| Compound | Space group | Case | Method | Remark | Result |
|---|---|---|---|---|---|
| tetragonal Mn₂Mo₂Fe | P4/m | 1 + 1 superlattice | SevenNet-l3i5 (machine-learned potential) | - | B0 220 GPa |
| orthorhombic Ti₆WIr₅ | Cmmm | - | LDA | doubtful: it includes the strain energy of another functional's geometry | ΔHf -0.79 eV per atom |